Q: What does G0W0 from r2SCAN (with r2SCAN's spin-orbit coupling added) give for rhombohedral NaInSe₂ (space group R3̄m, No. 166)?
A: The calculated energy of the minimum direct gap above E_g in G₀W₀ with SO coupling is 0.21 eV.

Q: What does G0W0 from r2SCAN (with r2SCAN's spin-orbit coupling added) give for tetragonal barium trisulfide (space group P4̄2₁m, No. 113)?
A: The calculated energy of the minimum direct gap above E_g in G₀W₀ with SO coupling is 0.00 eV.